Relaxed structures from a DFT study of C on As's site next to Se on As's site in GaAs (F-43m)

They can include metastable forms, forms that only their symmetry keeps from distorting, and reference structures, such as a clean host or a free molecule. Many lattices were held, and may come from another functional. Learned potentials proposed many of the starting structures, and made any amorphous part.

A supercell with the defect (30 As, 1 C, 32 Ga and 1 Se atoms), relaxed in r2SCAN:
64
Lattice="0 0 -11.3358 11.3362 0 0 0 -11.3362 0" pbc="T T T"
Ga 8.536 -8.536 -11.332
Ga 5.712 -5.715 -11.299
As 1.394 -9.973 -9.983
As 1.416 -4.19 -9.981
As 4.19 -1.416 -9.981
As 9.972 -1.395 -9.983
As 7.083 -9.922 -9.92
As 4.228 -7.084 -9.92
As 9.922 -7.083 -9.92
As 7.083 -4.232 -9.921
Ga 2.818 -11.324 -8.521
Ga 0.004 -8.527 -8.528
Ga 5.666 -8.502 -8.499
Ga 8.503 -5.667 -8.499
Ga 2.818 -5.626 -8.527
Ga 5.629 -2.818 -8.527
Ga 11.324 -2.817 -8.52
Ga 8.527 -0.003 -8.529
As 4.24 -9.924 -7.083
As 9.921 -9.921 -7.086
As 1.415 -7.079 -7.087
As 7.082 -7.082 -7.084
As 4.237 -4.236 -7.087
As 9.924 -4.24 -7.083
As 1.406 -1.405 -7.086
As 7.082 -1.416 -7.087
Ga 8.5 -8.5 -5.671
Ga 5.658 -5.658 -5.682
Ga 2.823 -2.822 -5.661
Ga 11.327 -11.327 -5.645
Ga 2.817 -8.528 -5.644
Ga 0.004 -5.638 -5.641
Ga 8.529 -2.818 -5.643
Ga 5.64 -0.005 -5.642
As 4.255 -7.087 -4.251
As 7.086 -4.255 -4.251
As 1.434 -9.977 -4.19
As 7.083 -9.924 -4.249
As 9.923 -7.083 -4.249
As 1.392 -4.163 -4.19
As 4.164 -1.392 -4.19
As 9.977 -1.434 -4.189
Ga 2.77 -5.698 -2.894
Ga 5.698 -2.77 -2.894
Ga 8.521 -11.332 -2.839
Ga 5.634 -8.541 -2.831
Ga 11.332 -8.521 -2.84
Ga 8.54 -5.633 -2.83
Ga 0.211 -2.595 -2.6
Ga 2.595 -0.211 -2.601
As 4.182 -9.977 -1.435
As 9.976 -9.976 -1.4
As 1.409 -7.085 -1.402
As 7.103 -7.104 -1.437
Se 4.211 -4.211 -1.409
As 9.977 -4.183 -1.435
C 1.397 -1.398 -1.426
As 7.085 -1.409 -1.401
Ga 2.518 -2.518 -0.152
Ga 0.209 -0.21 -0.222
Ga 5.643 -11.317 -0.004
Ga 2.831 -8.527 -0.003
Ga 11.317 -5.643 -0.003
Ga 8.526 -2.833 -0.002

A supercell with the defect (30 As, 1 C, 32 Ga and 1 Se atoms), relaxed in HSE06:
64
Lattice="0 0 -11.3358 11.3362 0 0 0 -11.3362 0" pbc="T T T"
Ga 8.537 -8.537 -11.332
Ga 5.711 -5.711 -11.301
As 1.391 -9.974 -9.985
As 1.417 -4.189 -9.982
As 4.188 -1.417 -9.982
As 9.974 -1.392 -9.986
As 7.082 -9.922 -9.92
As 4.23 -7.082 -9.922
As 9.922 -7.082 -9.92
As 7.082 -4.229 -9.923
Ga 2.818 -11.324 -8.52
Ga 0.003 -8.528 -8.529
Ga 5.666 -8.501 -8.499
Ga 8.501 -5.666 -8.5
Ga 2.818 -5.628 -8.527
Ga 5.628 -2.818 -8.527
Ga 11.324 -2.817 -8.52
Ga 8.528 -0.003 -8.529
As 4.24 -9.923 -7.084
As 9.921 -9.921 -7.086
As 1.415 -7.081 -7.087
As 7.082 -7.082 -7.084
As 4.238 -4.238 -7.088
As 9.923 -4.24 -7.084
As 1.405 -1.405 -7.086
As 7.081 -1.416 -7.087
Ga 8.501 -8.501 -5.67
Ga 5.66 -5.66 -5.68
Ga 2.825 -2.825 -5.662
Ga 11.328 -11.328 -5.644
Ga 2.818 -8.53 -5.642
Ga 0.005 -5.638 -5.642
Ga 8.53 -2.818 -5.642
Ga 5.639 -0.005 -5.642
As 4.255 -7.087 -4.25
As 7.086 -4.255 -4.25
As 1.434 -9.977 -4.188
As 7.083 -9.924 -4.249
As 9.924 -7.082 -4.249
As 1.392 -4.163 -4.19
As 4.162 -1.392 -4.19
As 9.977 -1.435 -4.188
Ga 2.772 -5.697 -2.892
Ga 5.697 -2.772 -2.892
Ga 8.52 -11.333 -2.839
Ga 5.633 -8.542 -2.829
Ga 11.333 -8.519 -2.839
Ga 8.542 -5.633 -2.83
Ga 0.216 -2.592 -2.598
Ga 2.593 -0.216 -2.598
As 4.18 -9.978 -1.437
As 9.975 -9.975 -1.401
As 1.41 -7.084 -1.401
As 7.102 -7.102 -1.437
Se 4.209 -4.209 -1.409
As 9.979 -4.18 -1.437
C 1.398 -1.398 -1.426
As 7.083 -1.41 -1.401
Ga 2.513 -2.514 -0.151
Ga 0.211 -0.211 -0.228
Ga 5.642 -11.317 -0.003
Ga 2.832 -8.528 -0.001
Ga 11.317 -5.642 -0.003
Ga 8.528 -2.832 -0.002

A supercell with the defect (30 As, 1 C, 32 Ga and 1 Se atoms), relaxed in PBEsol:
64
Lattice="0 0 -11.3358 11.3362 0 0 0 -11.3362 0" pbc="T T T"
Ga 8.537 -8.537 -11.332
Ga 5.71 -5.711 -11.302
As 1.389 -9.976 -9.988
As 1.416 -4.186 -9.985
As 4.186 -1.416 -9.985
As 9.975 -1.39 -9.989
As 7.082 -9.922 -9.92
As 4.227 -7.084 -9.921
As 9.922 -7.083 -9.92
As 7.084 -4.228 -9.921
Ga 2.816 -11.324 -8.521
Ga 0.003 -8.528 -8.529
Ga 5.667 -8.501 -8.5
Ga 8.502 -5.667 -8.5
Ga 2.816 -5.626 -8.527
Ga 5.626 -2.816 -8.528
Ga 11.324 -2.816 -8.521
Ga 8.529 -0.002 -8.53
As 4.239 -9.925 -7.085
As 9.922 -9.922 -7.085
As 1.415 -7.082 -7.087
As 7.082 -7.083 -7.084
As 4.237 -4.237 -7.087
As 9.925 -4.24 -7.085
As 1.404 -1.404 -7.086
As 7.082 -1.415 -7.087
Ga 8.501 -8.501 -5.67
Ga 5.66 -5.659 -5.681
Ga 2.824 -2.824 -5.662
Ga 11.329 -11.328 -5.64
Ga 2.82 -8.529 -5.642
Ga 0.006 -5.638 -5.64
Ga 8.529 -2.819 -5.642
Ga 5.639 -0.005 -5.64
As 4.255 -7.086 -4.251
As 7.085 -4.255 -4.251
As 1.44 -9.979 -4.186
As 7.084 -9.925 -4.248
As 9.924 -7.084 -4.248
As 1.389 -4.158 -4.188
As 4.157 -1.388 -4.188
As 9.979 -1.44 -4.186
Ga 2.773 -5.694 -2.891
Ga 5.693 -2.772 -2.891
Ga -0.001 -8.521 -2.838
Ga 5.632 -8.543 -2.831
Ga 8.543 -5.632 -2.831
Ga 8.521 0.001 -2.837
Ga 0.218 -2.591 -2.596
Ga 2.591 -0.217 -2.595
As 4.178 -9.981 -1.439
As 9.979 -9.978 -1.397
As 1.411 -7.084 -1.399
As 7.104 -7.104 -1.439
Se 4.207 -4.207 -1.405
As 9.981 -4.178 -1.439
C 1.395 -1.396 -1.43
As 7.084 -1.411 -1.399
Ga 2.513 -2.513 -0.158
Ga 0.215 -0.215 -0.228
Ga 5.642 -11.317 -0.004
Ga 2.833 -8.529 -0.002
Ga 11.317 -5.642 -0.004
Ga 8.529 -2.833 -0.002

A supercell with the defect (30 As, 1 C, 32 Ga and 1 Se atoms), relaxed in RPBE:
64
Lattice="0 0 -11.3358 11.3362 0 0 0 -11.3362 0" pbc="T T T"
Ga 8.536 -8.537 -11.333
Ga 5.711 -5.711 -11.302
As 1.387 -9.975 -9.988
As 1.42 -4.188 -9.984
As 4.188 -1.42 -9.985
As 9.975 -1.387 -9.988
As 7.082 -9.922 -9.92
As 4.227 -7.084 -9.92
As 9.921 -7.082 -9.92
As 7.083 -4.227 -9.921
Ga 2.817 -11.324 -8.523
Ga 0.004 -8.528 -8.529
Ga 5.666 -8.501 -8.5
Ga 8.5 -5.665 -8.5
Ga 2.815 -5.626 -8.526
Ga 5.626 -2.815 -8.527
Ga 11.324 -2.817 -8.523
Ga 8.528 -0.004 -8.529
As 4.24 -9.925 -7.085
As 9.922 -9.922 -7.085
As 1.415 -7.082 -7.086
As 7.082 -7.083 -7.084
As 4.237 -4.237 -7.087
As 9.924 -4.24 -7.085
As 1.404 -1.404 -7.087
As 7.082 -1.415 -7.086
Ga 8.501 -8.501 -5.671
Ga 5.659 -5.659 -5.681
Ga 2.823 -2.823 -5.663
Ga 11.328 -11.327 -5.639
Ga 2.819 -8.528 -5.642
Ga 0.007 -5.638 -5.64
Ga 8.529 -2.819 -5.642
Ga 5.638 -0.006 -5.64
As 4.256 -7.085 -4.25
As 7.085 -4.256 -4.25
As 1.443 -9.979 -4.185
As 7.084 -9.925 -4.249
As 9.924 -7.084 -4.249
As 1.385 -4.157 -4.189
As 4.156 -1.385 -4.189
As 9.98 -1.443 -4.185
Ga 2.771 -5.693 -2.892
Ga 5.693 -2.77 -2.891
Ga 8.521 -11.335 -2.838
Ga 5.632 -8.542 -2.83
Ga 11.335 -8.52 -2.838
Ga 8.542 -5.632 -2.83
Ga 0.216 -2.593 -2.596
Ga 2.593 -0.216 -2.597
As 4.179 -9.981 -1.443
As 9.979 -9.979 -1.395
As 1.411 -7.085 -1.399
As 7.104 -7.104 -1.44
Se 4.206 -4.206 -1.4
As 9.981 -4.179 -1.443
C 1.398 -1.398 -1.428
As 7.085 -1.411 -1.399
Ga 2.518 -2.518 -0.157
Ga 0.214 -0.214 -0.228
Ga 5.642 -11.316 -0.004
Ga 2.833 -8.53 -0.002
Ga 11.316 -5.642 -0.004
Ga 8.53 -2.833 -0.002
